Simulation summary

compound & case & method & remark & result \\
\hline
a-SiO$_2$ terminated by OSi(CH3)3 (2.1 nm⁻²) and OH (2.1 nm⁻²) & surface Si atom (bonded to O and 2 C, and to O of the adsorbate; 1.2 Å below the adsorbate-free surface's top heavy atom) beside reacted EtCOOH (turned into C4H9O2 (with CH3 from the slab, on Si)), surface coverage 0.69 nm⁻² & r²SCAN ΔSCF on r²SCAN+rVV10 geometries & its lab check passed, but had no case like this; one small patch, and a learned potential made the glass; the surface is metastable, as it has a lower form; other products may be lower & E$_B$(Si 2p3/2) (adsorbate-free surface E$_{vac}$ = 0, calibrated to one experimental line) 106.21 eV; silicon 2p3/2 core-electron binding energy shift (ΔCEBE) from the same level in the substrate -2.17 eV; initial-state part of BE(Si 2p3/2) − BE(substrate Si 2p3/2) -1.96 eV; Si 2p3/2 final-state shift vs. the substrate line -0.21 eV \\
non-passivated (11$\bar{2}$0) surface of 4H-SiC & surface Si atom (bonded to 3 C, and to N of the adsorbate; level with the adsorbate-free surface's top heavy atom) beside intact adsorbed SiMe3(NMe2), surface coverage 0.93 nm⁻² & r²SCAN ΔSCF on r²SCAN+rVV10 geometries & its lab check passed, but had no case like this; at best metastable, as a reacted form is lower & E$_B$(Si 2p3/2) (adsorbate-free surface E$_{vac}$ = 0, calibrated to one experimental line) 105.77 eV; silicon 2p3/2 core-electron binding energy shift (ΔCEBE) from the same level in the substrate 0.24 eV; initial-state part of BE(Si 2p3/2) − BE(substrate Si 2p3/2) 0.13 eV; Si 2p3/2 final-state shift vs. the substrate line 0.11 eV \\
hydroxylated monoclinic ZrO2(-111), with 4.5 bridging OH per nm² & Si atom (bonded to H and 3 Cl, and to 2 O of the surface) of intact adsorbed SiHCl3, coverage 0.75 per nm² & r²SCAN ΔSCF on r²SCAN+rVV10 geometries & its lab check passed, but had no case like this; at best metastable, as a reacted form is lower; a bond of the surface opens & E$_B$(Si 2p3/2) (adsorbate-free surface E$_{vac}$ = 0, calibrated to one experimental line) 106.84 eV \\
bare (0001) β-Si$_3$N$_4$ & surface Si atom (bonded to 3 N, and to N of the adsorbate; 0.2 Å below the adsorbate-free surface's top heavy atom; one of 3 alike) beside intact adsorbed Zr(NMe2)4, surface coverage 0.67 nm⁻² & r²SCAN ΔSCF on r²SCAN+rVV10 geometries & its lab check passed, but had no case like this; the surface is metastable, as it has a lower form; partly dissociated, with a bond stretched by over 18% & E$_B$(Si 2p3/2) (adsorbate-free surface E$_{vac}$ = 0, calibrated to one experimental line) 107.06 eV; silicon 2p3/2 core-electron binding energy shift (ΔCEBE) from the same level in the substrate 0.25 eV; initial-state part of BE(Si 2p3/2) − BE(substrate Si 2p3/2) 0.31 eV; Si 2p3/2 final-state shift vs. the substrate line -0.06 eV \\
pristine copper (111) substrate & Si atom (bonded to N and 3 C) of intact adsorbed SiMe3(NH2), surface coverage 1.14 nm⁻² & RPBE ΔSCF on r²SCAN+rVV10 geometries & its lab check passed, but had no case like this; the hole is probably overscreened in this small cell & Si 2p3/2 BE (vs. E$_F$, one-point calibration to experiment) 101.17 eV \\
bare MgO(100) & Si atom (bonded to 4 O, and to O of the surface) of intact adsorbed Si(OEt)4, coverage 0.71 per nm² & r²SCAN ΔSCF on r²SCAN+rVV10 geometries & its lab check passed, but had no case like this & E$_B$(Si 2p3/2) (adsorbate-free surface E$_{vac}$ = 0, calibrated to one experimental line) 107.12 eV \\
bare hexagonal La2O3(0001) & Si atom (in H2ISi; bonded to 2 H and I, and to O of the surface) of reacted SiH2I2 (split into H2ISi (on La and O) and I (on La)), coverage 0.83 per nm² & PBEsol ΔSCF on r²SCAN+rVV10 geometries & its lab check passed, but had no case like this; other products may be lower; a little less sure, as it converged slowly & E$_B$(Si 2p3/2) (adsorbate-free surface E$_{vac}$ = 0, calibrated to one experimental line) 106.23 eV \\
F-terminated Si(100)-(2×1) (one F per dimer atom) & Si atom (in C6H15O3Si; bonded to 3 O, and to F of the surface) of reacted Si(OEt)4 (split into C6H15FO3Si (with F from the slab, with no bond to the surface) and C2H5O (on Si)), surface coverage 0.85 nm⁻² & PBEsol ΔSCF on r²SCAN+rVV10 geometries & its lab check passed, but had no case like this; other products may be lower & E$_B$(Si 2p3/2) (adsorbate-free surface E$_{vac}$ = 0, calibrated to one experimental line) 107.88 eV; silicon 2p3/2 core-electron binding energy shift (ΔCEBE) from the same level in the substrate 2.25 eV \\
pristine titanium (0001) substrate & Si atom (in C4H10NSi; bonded to N and 2 C, and to 2 Ti of the surface) of reacted SiMe2(NMe2)2 (split into C4H10NSi (on Ti), 2 × H (on Ti) and C2H6N (on Ti)), surface coverage 0.84 nm⁻² & PBEsol ΔSCF on r²SCAN+rVV10 geometries & its lab check passed, but had no case like this; other products may be lower & Si 2p3/2 BE (vs. E$_F$, one-point calibration to experiment) 100.23 eV \\
pristine (001) facet of C54-type TiSi$_2$ & surface Si atom (bonded to 2 Si and 3 Ti, and to N of the adsorbate; 0.1 Å below the adsorbate-free surface's top heavy atom) beside intact adsorbed NH, surface coverage 0.64 nm⁻² & RPBE ΔSCF on r²SCAN+rVV10 geometries & its lab check passed, but had no case like this; the thin slab distorts; the surface is metastable, as it has a lower form & Si 2p3/2 BE (vs. E$_F$, one-point calibration to experiment) 99.82 eV; silicon 2p3/2 core-electron binding energy shift (ΔCEBE) from the same level in the substrate 0.74 eV \\
pristine Si$_{0.5}$Ge$_{0.5}$(100) with buckled dimers in a p(2×2) arrangement & surface Si atom (bonded to 3 Ge, and to Cl of the adsorbate; 0.5 Å below the adsorbate-free surface's top heavy atom) beside reacted SiH2Cl2 (split into ClH2Si (on Ge) and Cl (on Si)), surface coverage 0.82 nm⁻² & r²SCAN ΔSCF on r²SCAN+rVV10 geometries & its lab check passed, but had no case like this; one random arrangement of the alloy; other products may be lower & E$_B$(Si 2p3/2) (adsorbate-free surface E$_{vac}$ = 0, calibrated to one experimental line) 105.03 eV; silicon 2p3/2 core-electron binding energy shift (ΔCEBE) from the same level in the substrate 0.82 eV; initial-state part of BE(Si 2p3/2) − BE(substrate Si 2p3/2) 0.65 eV; Si 2p3/2 final-state shift vs. the substrate line 0.17 eV \\
clean α-Al$_2$O$_3$(0001) slab & Si atom (bonded to 3 O of the surface) of reacted SiCl2 (split into Si (on O) and 2 × Cl (on Al)), surface coverage 0.73 nm⁻² & HSE06 ΔSCF on r²SCAN+rVV10 geometries & its lab check passed, but had no case like this; other products may be lower & E$_B$(Si 2p3/2) (adsorbate-free surface E$_{vac}$ = 0, calibrated to one experimental line) 106.47 eV \\
clean Si-Co-Si trilayer-terminated CoSi$_2$(111) & surface Si atom (bonded to Co, and to O and 2 Cl of the adsorbate; 1.2 Å above the adsorbate-free surface's top heavy atom) beside reacted WOCl4 (split into Cl2OW (on Co and Si), Cl (on Si) and Cl (on Co and Si)), surface coverage 0.91 nm⁻² & PBEsol ΔSCF on r²SCAN+rVV10 geometries & its lab check passed, but had no case like this; other products may be lower & Si 2p3/2 BE (vs. E$_F$, one-point calibration to experiment) 101.02 eV; silicon 2p3/2 core-electron binding energy shift (ΔCEBE) from the same level in the substrate 1.44 eV \\
bare Rh(111) & Si atom (bonded to O and 3 C) of intact adsorbed SiMe3(OH), coverage 1.01 per nm² & RPBE ΔSCF on r²SCAN+rVV10 geometries & its lab check passed, but had no case like this; the hole is probably overscreened in this small cell & Si 2p3/2 BE (vs. E$_F$, one-point calibration to experiment) 101.07 eV \\
fluorinated bixbyite Y$_2$O$_3$(111) at a bridging F coverage of 3.1 nm⁻² & Si atom (in C3H9Si; bonded to 3 C, and to O of the surface) of reacted SiMe3Cl (split into C3H9Si (on O) and Cl (on Y)), surface coverage 0.52 nm⁻² & r²SCAN ΔSCF on r²SCAN+rVV10 geometries & its lab check passed, but had no case like this; other products may be lower & E$_B$(Si 2p3/2) (adsorbate-free surface E$_{vac}$ = 0, calibrated to one experimental line) 105.86 eV \\
bare Pnma-NiSi(010) (shortest cell edge along b) & surface Si atom (bonded to 4 Ni and Si, and to C of the adsorbate; 0.2 Å above the adsorbate-free surface's top heavy atom) beside intact adsorbed HCHO, surface coverage 0.89 nm⁻² & RPBE ΔSCF on r²SCAN+rVV10 geometries & its lab check passed, but had no case like this; the thin slab distorts; the surface is metastable, as it has a lower form & Si 2p3/2 BE (vs. E$_F$, one-point calibration to experiment) 99.32 eV; silicon 2p3/2 core-electron binding energy shift (ΔCEBE) from the same level in the substrate -0.36 eV \\